{"formula": "polar o-Hf₀.₅Zr₀.₅O₂ with 6.25% of the cations replaced by Ce", "case": "(001) epitaxial film, -2% biaxial strain, alloy modeled by one Hf₁₅Zr₁₅Ce₂O₆₄ SQS", "xc": "r2SCAN+rVV10", "mean atomic charge of Ce from Bader analysis [e]": 2.41, "mean atomic charge of Hf from Bader analysis [e]": 2.73, "mean atomic charge of Zr from Bader analysis [e]": 2.69, "mean atomic charge of O from Bader analysis [e]": -1.34}
{"formula": "polar o-HfO₂ with 6.25% of the cations replaced by Ce", "case": "in-plane cell vectors of the polar phase's (111) plane scaled by -1% biaxial strain, own orientation of lowest energy, one special quasi-random Hf₃₀Ce₂O₆₄ cell", "xc": "r2SCAN+rVV10", "mean atomic charge of Ce from Bader analysis [e]": 2.41, "mean atomic charge of Hf from Bader analysis [e]": 2.73, "mean atomic charge of O from Bader analysis [e]": -1.35}